Calculated properties

At the DFT (PBEsol) level, cadmium cobalt oxide (CdCo2O3) (space group P3m1) (remark: not the ground state) shows a density of states within about 0.2 eV of the Fermi level of 0.744 states/eV per atom, a spin polarisation near the Fermi level of -73.00 %, a shear modulus (Hill average) of 14.53 GPa, a Young's modulus (Hill average) of 42.01 GPa, an elastic constant C11 of 157.9 GPa and an elastic constant C12 of 123.9 GPa.